Within HSE06 on r2SCAN geometries, an In atom (with a share of the trapped electrons; neighbours O at 2.06, 2.09 and 2.25 Å; nearest metal In at 2.76 Å; 2.13 Å from the defect) at an O vacancy holding one H (charge -1; as H on metal; the missing O was bonded to 2 In and 2 Zn; nearest metals In at 1.5 Å, In at 2.1 Å, Zn at 2.5 Å, Zn at 2.6 Å and Ga at 3.9 Å) in amorphous InGaZnO4 of low density (5.24 g/cm³) (remark: such values missed their lab check, which had only other elements; a learned potential made the glass; metals trap two of the electrons, and in HSE06 such forms are almost never as stable as charge +1; the sign means little, as η is near 1) is found to have a ¹¹⁵In C_Q of -303 MHz and a quadrupolar asymmetry parameter ηQ of 0.96.